Simulation summary

[r2SCAN] La2MgIn (space group No. 225): states at the Fermi level = 0.85 per eV per atom
[r2SCAN] Fe3Rh4Sn (space group No. 123): states at the Fermi level = 0.35 per eV per atom
[r2SCAN] La2Ni4CuSb3 (space group No. 115): states at the Fermi level = 0.46 per eV per atom
[r2SCAN] La6CO5 (space group No. 12): states at the Fermi level = 0.34 per eV per atom